Nb$_4$MoGe$_3$ (I4/mcm, No. 140), (101)-oriented surface, film 4.5 angstroms in thickness; HISS; work function 4.5 eV
ZrTaW$_2$C$_4$ (P2$_1$/m, No. 11), (010)-oriented surface, film 7.8 angstroms in thickness; r2SCAN+D3(BJ)+SOC; work function 4.0 eV
Rh$_4$Al (I4/m, No. 87), (110)-oriented surface, film 16.9 angstroms in thickness; DFT-PBEsol; work function 4.8 eV
Zr$_6$C$_5$ (C2/m, No. 12), (110)-oriented surface, film 9.5 angstroms in thickness; DFT (LDA); work function 2.2 eV
In$_3$Te (Pnma, No. 62), (001)-oriented surface, film 9.7 angstroms in thickness; DFT-PBEsol; work function 3.9 eV
CaY$_2$O$_2$ (I4/mmm, No. 139), (100)-oriented surface, film 5.8 angstroms in thickness; DFT (r2SCAN); work function 2.5 eV
marcasite-type NiSe$_2$ (Pnnm, No. 58), (001)-oriented surface, film 5.4 angstroms in thickness; hybrid DFT (HSE06); work function 4.8 eV
Hf$_4$RuRh$_3$ (I4/mmm, No. 139), (100)-oriented surface, film 9.0 angstroms in thickness; HISS; work function 4.3 eV
Zr$_5$NO$_2$, thin film exposing the (110) face, film thickness ~10 Å, plane indexed on the ordered lattice; hybrid DFT (HSE06); work function 3.1 eV
Sc$_4$IrCu$_2$In (R-3m, No. 166), (11-20)-oriented surface, film 9.3 angstroms in thickness; DFT-PBEsol; work function 3.6 eV
UVC$_2$ (Pnma, No. 62), (100)-oriented surface, film 5.5 angstroms in thickness; DFT (r2SCAN) (remark: doubtful); work function 3.2 eV
Ta$_2$Nb$_5$Co$_6$ (R-3m, No. 166), (10-11)-oriented surface, film 4.2 angstroms in thickness; DFT (r2SCAN); work function 4.2 eV
MgHfZn (P4/nmm), (100) surface, 4.8 Å film; r2SCAN+SOC; work function 3.5 eV
RuAsTe (P21/c), (001) surface, 11.7 Å film; DFT (LDA) (remark: doubtful); work function 4.9 eV
Ta$_2$RuCoSi$_2$ (R-3m, No. 166), (11-20)-oriented surface, film 7.8 angstroms in thickness; DFT-PBEsol; work function 4.5 eV
In$_8$Sn$_3$ (C2/m, No. 12), (110)-oriented surface, film 8.7 angstroms in thickness; HISS; work function 4.1 eV
CuSe$_2$ (P6$_3$/mmc, No. 194), (10-10)-oriented surface, film 9.8 angstroms in thickness; DFT (LDA); work function 5.3 eV
Mg3RhAg2 (P-3m1), (10-10) surface, 11.8 Å film; HISS; work function 3.7 eV
Ti3Ru2 (P4/mmm), (101) surface, 6.0 Å film; HSEsol; work function 3.8 eV
Nb6VPd (I4/mmm), (100) surface, 11.4 Å film; SG4; work function 4.3 eV
SbTeCl (P3m1, No. 156), ultrathin sheet, 3-layer slab; TASK (remark: doubtful); work function 7.0 eV
UCu$_2$As$_2$ (P-3m1, No. 164), (11-20)-oriented surface, film 6.0 angstroms in thickness; rVV10; work function 4.0 eV
TaWGe (P-62m, No. 189), (10-10)-oriented surface, film 6.1 angstroms in thickness; optB88-vdW; work function 4.8 eV
Hf3Zr3GaSb2 (P-62m), (10-10) surface, 13.0 Å film; DFT-PBEsol; work function 3.8 eV
VWRu (P4/nmm), (100) surface, 7.6 Å film; MGGAC; work function 4.0 eV
HfCoSi (Pnma, No. 62), (001)-oriented surface, film 7.0 angstroms in thickness; HISS; work function 3.8 eV
Mg3YCu3 (P63/m), (0001) surface, 6.5 Å film; SOGGA; work function 3.7 eV
AuBi$_2$Te (R-3m, No. 166), (11-20)-oriented surface, film 6.3 angstroms in thickness; DFT (r2SCAN); work function 4.5 eV
Sc$_2$GaSn$_3$ (I4$_1$/amd, No. 141), (001)-oriented surface, film 7.5 angstroms in thickness; r2SCAN+D3(BJ); work function 4.3 eV
HfMoGe (Pnma, No. 62), (100)-oriented surface, film 10.4 angstroms in thickness; vdW-DF2; work function 3.0 eV
Ba2Rh2Zn (R-3m), (11-20) surface, 8.9 Å film; DFT (LDA); work function 1.7 eV
CaPtAl (Pbcm, No. 57), (010)-oriented surface, film 15.1 angstroms in thickness; rev-vdW-DF2; work function 3.6 eV